Relaxed structures from a DFT study of Mg on Ti's site next to Y on Ti's site in TiO2 (I41/amd)

They can include metastable forms and reference structures, such as a clean host or a free molecule. Learned potentials proposed many of the starting structures, and made any amorphous part.

A periodic cell (MgO108Ti52Y, charge -3), relaxed in r2SCAN:
162
Lattice="-3.7774 7.5549 9.5809 -7.5549 3.7774 -9.5809 -13.221 -1.8887 4.7904" pbc="T T T"
Ti -9.458 3.765 -7.183
O -11.336 3.812 -6.76
O -7.552 3.786 -6.778
O -13.222 3.74 -5.195
O -9.439 3.749 -5.193
Ti -15.103 3.776 -4.78
Ti -7.558 3.781 -4.794
Ti -11.331 3.73 -4.735
O -11.328 1.84 -4.365
O -18.85 1.89 -4.372
O -15.095 1.887 -4.366
O -7.551 1.886 -4.383
O -3.79 1.899 -4.376
O -7.531 5.658 -4.381
O -11.338 5.5 -4.243
O -18.848 3.774 -2.811
O -15.107 3.772 -2.799
O -7.553 3.769 -2.803
O -11.334 3.664 -2.734
O -11.333 7.469 -2.54
Ti -18.881 1.877 -2.399
Ti -15.105 1.886 -2.385
Ti -11.338 1.881 -2.361
Ti -7.56 1.879 -2.4
Ti -3.776 1.887 -2.394
Ti -15.101 5.673 -2.394
Ti -7.564 5.668 -2.394
Ti -11.337 5.719 -2.315
O -13.238 1.843 -1.968
O -9.434 1.833 -1.977
O -16.997 1.892 -1.976
O -5.671 1.877 -1.996
O -9.421 5.602 -1.952
O -16.965 5.667 -1.982
O -13.243 5.605 -1.938
O -18.888 1.889 -0.407
O -15.125 1.918 -0.397
O -11.329 1.9 -0.384
O -7.555 1.868 -0.415
O -3.79 1.892 -0.404
O -18.859 5.662 -0.438
O -15.119 5.701 -0.383
O -7.546 5.708 -0.402
O -11.329 5.634 -0.318
O -11.332 9.486 -0.246
Ti -17.006 1.894 0.006
Ti -13.233 1.895 0.021
Ti -9.444 1.872 0.002
Ti -5.675 1.881 -0.01
Ti -1.888 1.878 -0.009
Ti -20.721 5.673 -0.031
Ti -16.984 5.677 0.003
Ti -13.225 5.671 0.027
Ti -9.446 5.67 0.016
Ti -13.185 9.445 -0.016
Ti -9.487 9.443 -0.019
O -5.715 3.776 0.348
O -9.421 -0.006 0.412
O -5.667 -0.008 0.409
O -1.941 0.001 0.415
O -13.228 0.08 0.421
O -17.004 3.785 0.415
O -13.249 3.805 0.418
O -9.412 3.77 0.392
O -17.033 7.555 0.421
O -13.224 7.565 0.423
O -9.429 7.559 0.415
O -17.017 1.896 1.99
O -13.232 1.945 1.999
O -9.467 1.878 1.977
O -5.699 1.879 1.961
O -1.853 1.883 1.969
O -20.783 5.66 1.966
O -17.004 5.67 1.995
O -13.234 5.689 2.007
O -9.476 5.674 1.986
O -5.697 5.672 1.969
O -16.998 9.449 1.999
O -9.42 9.447 2.019
O -13.248 9.456 2.022
Ti -5.657 3.773 2.331
Ti -13.214 0 2.417
Ti -9.437 -0.008 2.398
Ti -5.656 -0.006 2.401
Ti -17.003 3.781 2.398
Ti -13.221 3.782 2.397
Ti -9.44 3.775 2.359
Ti -20.816 7.551 2.42
Ti -17.016 7.558 2.41
Ti -13.232 7.569 2.4
Ti -9.435 7.567 2.394
O -3.777 3.772 2.57
O -7.625 3.786 2.721
O -15.127 0.044 2.816
O -7.549 0.016 2.81
O -11.309 0.052 2.823
O -18.893 3.789 2.8
O -15.125 3.801 2.802
O -11.354 3.797 2.796
O -7.56 7.53 2.804
O -18.877 7.56 2.816
O -15.113 7.556 2.804
O -11.333 7.576 2.804
O -22.601 7.574 2.862
O -5.815 3.747 4.242
O -13.213 -0.025 4.41
O -9.427 -0.028 4.386
O -17.005 3.756 4.383
O -13.225 3.786 4.39
O -9.465 3.776 4.356
O -20.741 7.541 4.413
O -13.219 7.545 4.386
O -16.99 7.553 4.386
O -9.444 7.561 4.383
Ti -11.322 -0.009 4.789
Ti -18.898 3.791 4.788
Ti -15.117 3.784 4.78
Ti -11.343 3.791 4.771
Ti -7.598 3.786 4.759
Y -3.77 3.81 4.837
Ti -15.117 7.537 4.792
Ti -18.903 7.555 4.793
Ti -11.334 7.555 4.778
Ti -7.551 7.552 4.789
O -15.072 1.883 5.139
O -11.309 1.889 5.173
O -7.571 1.882 5.203
O -18.849 5.671 5.199
O -15.12 5.653 5.18
O -11.33 5.672 5.183
O -7.556 5.671 5.195
O -15.092 3.775 6.754
O -11.281 3.788 6.752
O -7.541 3.776 6.758
O -15.107 7.51 6.774
O -11.328 7.549 6.768
O -18.911 7.552 6.789
O -7.557 7.563 6.775
Ti -15.09 1.883 7.118
Ti -11.314 1.888 7.143
Ti -18.865 5.673 7.197
Ti -15.113 5.667 7.197
Ti -11.315 5.661 7.186
Ti -7.512 5.663 7.209
Mg -3.779 5.738 7.261
O -13.138 1.908 7.499
O -17.003 5.65 7.583
O -13.212 5.632 7.585
O -9.45 5.675 7.603
O -5.73 5.696 7.654
O -14.948 1.856 9.029
O -7.59 5.637 9.203
O -18.904 5.738 9.163
O -15.093 5.73 9.158
O -11.34 5.672 9.164
Ti -16.997 5.686 9.628
Ti -13.217 5.654 9.573
Ti -9.432 5.665 9.576
O -13.213 3.777 9.987
O -17.005 3.976 10.043
O -13.217 5.668 11.566
O -16.988 5.813 11.607
